crystal  symmetry  case  functional  remark  result
Ca2MgAsSb  Cmc2_1, orthorhombic  (100) facet, slab thickness = 6.6 Å  HSE06  -  valence band maximum below the vacuum level 4.1 eV
Ga2Al2P3As  P3m1  neutral P-on-Al antisite (next to 4 P), 32-atom cell, from the pure elements  r²SCAN+D3(BJ)  doubtful: it includes the strain energy of another functional's geometry  defect formation energy 3.2 eV
KMnCl3  P2_1/m, monoclinic  V_K^0, 30-atom host supercell  LDA+U  not the ground state  net spin magnetisation per cell 29 μB; highest spin magnetic moment among all atomic sites 4.682 μB
CuNiO2  C2/m  (100) surface, 9.7 Å film  r2SCAN  doubtful  valence band maximum below the vacuum level 5.1 eV
SrGaAlS4  P4/nbm, tetragonal  -  PBEsol  -  formation enthalpy -1.3 eV atom⁻¹
Ti2Cr2C3  C2/m, monoclinic  (001) facet, slab thickness = 14.4 Å  mBEEF  doubtful: it includes the strain energy of another functional's geometry  surface energy σ 1.7 J m-2
Au2Ag3  R-3m  (10-11) surface, 9.9 Å film  PBEsol  -  density of states N(E) averaged over approximately EF ± 0.2 eV 0.309 states/eV per atom
Au2Cu2Sn  P4/mbm  (100) surface, 6.9 Å film  PBEsol  doubtful  density of states N(E) averaged over approximately EF ± 0.2 eV 0.385 states/eV per atom
SrV2O6  C2/c, monoclinic  (001) facet, slab thickness = 8.4 Å  PBEsol+U  -  valence band maximum below the vacuum level 6.3 eV
In2Ta2CO7  P-1, triclinic  two dopants in close proximity  optPBE-vdW  doubtful: it includes the strain energy of another functional's geometry  pair interaction energy (negative = attractive) -5.040 eV
Sr2HfPtO6  C2/m, monoclinic  V_Sr^0, 30-atom host supercell  DD-RSH-CAM  doubtful: the run may have ended in a false, metastable or unconverged electronic or spin state  computed largest spacing between adjacent energy levels near the Fermi level 3.331 eV; computed HOMO-LUMO energy gap ΔEHL 0.000 eV
LaPd3RhHg  R3m, rhombohedral  -  r2SCAN  -  density of states N(E) averaged over approximately EF ± 0.4 eV 0.687 states/eV per atom; mixing energy relative to LaPd4Hg and LaRh4Hg in the F-43m structure 27.84 meV/atom
RbKNaSb  F-43m, cubic  (110) facet, slab thickness = 5.8 Å  HSE06  -  ⟨dNN⟩ 3.206 Å; z_max − z_min of the slab's atomic positions 3.905 Å; shortest interatomic distance 2.995 Å
Zr4CuAu3In4  P-43m, cubic  -  PBEsol  -  reflectivity at 589 nm 54.43 %; refractive index at 589 nm 4.514; optical constant k at λ = 589 nm 3.037; refractive index at 193 nm 1.296; optical constant k at λ = 193 nm 2.427
SrRh2Ga2  Cmme, orthorhombic  -  v2-sregTM  -  density of states N(E) averaged over approximately EF ± 0.4 eV 0.410 states/eV per atom
Ca4PdAg  P4/mcc, tetragonal  -  SevenNet-0 (machine-learned potential)  -  shear modulus (VRH average) 9.99 GPa; E_VRH 26.77 GPa; C11 52.59 GPa; C12 26.74 GPa; C13 19.39 GPa; C33 29.32 GPa
Nb4VW3  Cmmm  -  PBEsol  -  compression modulus 231 GPa
Al2BP2As  P3m1, trigonal  (11-20) facet, slab thickness = 7.4 Å  TM  -  conduction band minimum below the vacuum level 4.4 eV
Pd13In3  Amm2  Ga substituting for In (next to 1 In and 11 Pd), 1 in 6  HSE06  -  ΔE_sub 0.0 eV
CsLiSeO4  F-43m  (110) surface, 5.8 Å film  HSE06  -  conduction band minimum below the vacuum level 0.8 eV
Au3InAl  P2_1/m, monoclinic  (010) facet, slab thickness = 4.3 Å  PBEsol  -  work function φ 4.5 eV
Y3Ir2AgIn3  P-62m, hexagonal  (10-10) facet, slab thickness = 19.7 Å  r2SCAN  doubtful  density of states N(E) averaged over approximately EF ± 0.2 eV 0.547 states/eV per atom
Zr6PdIn  Pm-3, cubic  Cd_In, substitution level 1/4  PBEsol  -  ΔE_sub 0.7 eV
Hf3Pt2Se10  C2/m, monoclinic  two-dimensional structure, N = 2 layers  HSEsol  -  computed bandgap energy 1.2 eV
CoAg3Cu2  C2/m, monoclinic  (100) facet, slab thickness = 12.3 Å  vdW-DF-C09  -  density of states N(E) averaged over approximately EF ± 0.2 eV 0.875 states/eV per atom; degree of spin polarisation around EF -67.51 %; highest spin magnetic moment among all atomic sites 1.555 μB
TiNb3CN3  R3m, rhombohedral  (11-20) facet, slab thickness = 6.2 Å  HSE03  -  density of states N(E) averaged over approximately EF ± 0.2 eV 0.324 states/eV per atom
hexagonal graphite (C)  -  Zn_C (site 1 of 2), substitution level 1/48  rVV10  doubtful: the moment doesn't fit the electron count, so bands are partly filled on this k-mesh  net spin magnetisation per cell 1.545 μB; highest spin magnetic moment among all atomic sites 0.132 μB
Sc5RuPd4  P4/mmm, tetragonal  -  PET-OMat-S (machine-learned potential)  -  shear modulus (VRH average) 40.95 GPa; E_VRH 109.7 GPa; C11 168.8 GPa; C12 81.49 GPa; C13 93.40 GPa; C33 148.2 GPa
Mg2TiPd9  P4/mmm  -  r2SCAN  -  density of states N(E) averaged over approximately EF ± 0.4 eV 0.797 states/eV per atom
BaZnOS  P3m1  Cl substituting for O, 1 in 9  r2SCAN  doubtful: two programs disagree under PBEsol  ΔE_sub 2.9 eV
CoTeO3  Pnma, orthorhombic  -  PBEsol  not the ground state  volume 11 A^3/atom
Ca3Ti5SbO12  Cm, monoclinic  intermediate pair  PBEsol  -  density of states N(E) averaged over approximately EF ± 0.4 eV 0.385 states/eV per atom; pair interaction energy (negative = attractive) 0.334 eV